an M-phase (P21/c) HfO₂ (011) film with 8 layers of metal ions and vacuum on both sides (clean surface) was studied in r2SCAN+rVV10 (remark: not checked against measurements; the k-mesh can miss a band edge), where its electron affinity (EA) based on the bulk conduction band edge, averaged over the top and bottom surfaces equals 1.81 eV.
a slab model of the antipolar orthorhombic Pbca ZrO₂ (011) surface (free-standing, 5 cation layers) (indexing cell: 10.1 × 5.3 × 5.1 Å, adsorbates: none) was studied in r2SCAN+rVV10 (remark: not checked against measurements; the k-mesh can miss a band edge), where its electron affinity (EA) based on the bulk conduction band edge, averaged over the top and bottom surfaces equals 2.46 eV.
Within r2SCAN+rVV10, a slab model of the tetragonal Hf₀.₅Zr₀.₅O₂ (001) surface (P42/nmc, free-standing, 6 cation layers) (indexed with a = 3.6 Å, b = 3.6 Å, c = 5.2 Å, alternating Hf/Zr planes, -1.5% in-plane biaxial strain, unpassivated) (remark: not checked against measurements; the k-mesh can miss a band edge) is found to have an electron affinity (EA) based on the bulk conduction band edge, averaged over the top and bottom surfaces of 3.33 eV.
a freestanding rutile-type TiO₂ (P42/mnm) nanosheet with (100) faces and a thickness of 6 cation layers (pristine surfaces, ε_biaxial = -2%) was studied in one-shot HSE06 on r2SCAN+rVV10 orbitals and geometries (remark: not checked against measurements; one-shot gaps come out too wide in this compound; the k-mesh can miss a band edge), where its average electron affinity (EA) of the top and bottom surfaces equals 4.50 eV and its calculated band gap (counting any surface states) equals 4.24 eV.
a freestanding Al₂O₃ thin film with (001) surfaces and 6 cation layers derived from the bulk θ structure (C2/m) (orientation referred to a 11.8 Å × 2.9 Å × 5.6 Å cell, in-plane strain ε_xx = ε_yy = +2%, uncovered faces) was studied in one-shot HSE06 on r2SCAN+rVV10 orbitals and geometries (remark: not checked against measurements; the k-mesh can miss a band edge), where its electron affinity (EA) based on the bulk conduction band edge, averaged over the top and bottom surfaces equals 4.27 eV.